Simulation summary

Calculations on atomic O adsorbed on Mo(110) precovered with 1.1 PhEt per nm² (1.75 nm² cell, PhEt: ethylbenzene) with r2SCAN+rVV10//rev-vdW-DF2 (remark: the same calculation in rev-vdW-DF2 missed its lab check on clean surfaces; the clean surface's cell may differ in width) yield a coverage-induced change in adsorption energy from the clean surface (positive if weaker) of -0.04 eV.
Calculations on Ru(PF3) adsorbed on Ru(0001) precovered with 5.9 CO per nm² (1.02 nm² cell) with r2SCAN+rVV10//rev-vdW-DF2 (remark: the same calculation in rev-vdW-DF2 missed its lab check on clean surfaces; a bond is so stretched that an adsorbate may be little more than its pieces; a ligand is bound by another atom than usual) yield a coverage-induced change in adsorption energy from the clean surface (positive if weaker) of 0.50 eV.